Simulation summary

We ran DD-PBE0 on HSE06 geometries on the Se_Si-Pt_Si complex in silicon (charge 0, spin 1, about C3v symmetry, nucleus: Si with 4 Si at 2.36 Å, 5.94 Å from the atom with the most spin, mean of 6 alike) (remark: the ground state is unsure; sensitive to the k-mesh) and found that its ∫(ρ↑ − ρ↓) dV over the atom's Voronoi cell is 0.036 electrons. We ran DD-PBE0 on HSE06 geometries on the Si_i defect in 3C-silicon carbide (3C polytype, charge +3, spin 1/2, about C3v symmetry, nucleus: Si with 4 C at 1.82 to 1.83 Å and 6 Si at 2.38 to 2.40 Å, part of the defect and with the most spin) (remark: the cell is far too small for this state) and found that its ∫(ρ↑ − ρ↓) dV over the atom's Voronoi cell is 0.030 electrons. When the Cd_Sn defect in rutile stannic oxide [P4_2/mnm] (charge +1, spin 3/2, about C1 symmetry, nucleus: Sn with 6 O at 1.99 to 2.12 Å, 2.12 Å from the atom with the most spin) is calculated with PBEsol on HSE06 geometries (remark: another electronic state than HSE06's), the ∫(ρ↑ − ρ↓) dV over the atom's Voronoi cell is -0.005 electrons. We ran PBEsol on HSE06 geometries on Sn on Hf's site next to interstitial Li in monoclinic HfO2 [P21/c] (charge 0, spin 1/2, about C1 symmetry, nucleus: Hf with 7 O at 2.03 to 2.27 Å, 3.94 Å from the atom with the most spin) (remark: this charge is never the stable one) and found that its ∫(ρ↑ − ρ↓) dV over the atom's Voronoi cell is 0.014 electrons. When the W_Hf-Si_Hf complex in HZO [Pc] (polar orthorhombic phase, Hf and Zr in alternate (001) planes, charge 0, spin 1, about C1 symmetry, nucleus: Zr with 7 O at 2.11 to 2.30 Å, 3.36 Å from the atom with the most spin) is calculated with DD-PBE0 on HSE06 geometries, the ∫(ρ↑ − ρ↓) dV over the atom's Voronoi cell is 0.010 electrons. We ran hybrid DFT (HSE06) on the H_i-B_Si complex in hafnium orthosilicate [I4_1/amd] (charge -1, spin 1/2, about C1 symmetry, nucleus: Si with 4 O at 1.65 to 1.69 Å, 2.49 Å from the atom with the most spin) (remark: this charge is never the stable one) and found that its ∫(ρ↑ − ρ↓) dV over the atom's Voronoi cell is 0.148 electrons, its integrated s spin density inside the atomic PAW sphere is 0.012 electrons, its local p-channel spin population (PAW-sphere projection) is 0.036 electrons and its atomic d spin population ρd (PAW sphere) is 0.025 electrons. We ran DD-PBE0 on HSE06 geometries on Hf on Al's site next to Y on Al's site in wurtzite AlN [P63mc] (charge 0, spin 1/2, about C1 symmetry, nucleus: Y with 5 N at 2.16 to 2.99 Å, part of the defect, 3.1 Å from the atom with the most spin) and found that its ∫(ρ↑ − ρ↓) dV over the atom's Voronoi cell is 0.216 electrons. When C on O's site next to Zn on Al's site in alpha-Al2O3 [R-3c] (charge 0, spin 1/2, about C1 symmetry, nucleus: Al with 6 O at 1.83 to 1.98 Å, 2.89 Å from the atom with the most spin) is calculated with hybrid DFT (HSE06) (remark: this charge is never the stable one), the ∫(ρ↑ − ρ↓) dV over the atom's Voronoi cell is 0.006 electrons, the integrated s spin density inside the atomic PAW sphere is 0.002 electrons, the local p-channel spin population (PAW-sphere projection) is 0.003 electrons and the atomic d spin population ρd (PAW sphere) is 0.001 electrons. When the Hf_Zr-F_O complex in baddeleyite (zirconium oxide) (charge 0, spin 1/2, on the O site with 3 Zr at a mean 2.09 Å, about C1 symmetry, nucleus: F with 1 Hf at 2.12 Å and 2 Zr at 2.23 to 2.29 Å, part of the defect, 2.23 Å from the atom with the most spin) is calculated with PBEsol on HSE06 geometries, the ∫(ρ↑ − ρ↓) dV over the atom's Voronoi cell is 0.035 electrons. When the H_i-V_Ga complex in gallium(III) phosphide (charge -1, spin 1/2, about Cs symmetry, nucleus: P with 4 Ga at 2.36 to 2.38 Å, 3.82 Å from the atom with the most spin, mean of 2 alike) is calculated with hybrid DFT (HSE06), the ∫(ρ↑ − ρ↓) dV over the atom's Voronoi cell is 0.044 electrons, the integrated s spin density inside the atomic PAW sphere is 0.003 electrons and the local p-channel spin population (PAW-sphere projection) is 0.026 electrons. We ran DD-PBE0 on HSE06 geometries on the Ti_Ga-F_O complex in β-gallia [C2/m] (charge +1, spin 1/2, on the O site with 3 Ga at a mean 1.91 Å and the Ga site with 6 O at a mean 2.00 Å, about C1 symmetry, nucleus: Ga with 4 O at 1.83 to 1.86 Å, 3.34 Å from the atom with the most spin) and found that its ∫(ρ↑ − ρ↓) dV over the atom's Voronoi cell is 0.002 electrons.